Q: What does r2SCAN give for Rh3Zn3Ga in Cmmm?
A: The number of electrons in occupied 4d states per Rh atom is 8.7, the E_F-referenced center of mass of the occupied Rh 4d partial DOS is -2.29 eV, the number of electrons in occupied 3d states per Zn atom is 10, the E_F-referenced center of mass of the occupied Zn 3d partial DOS is -6.99 eV, the number of electrons in occupied 4s states per Ga atom is 1.3 and the E_F-referenced center of mass of the occupied Ga 4s partial DOS is -6.94 eV.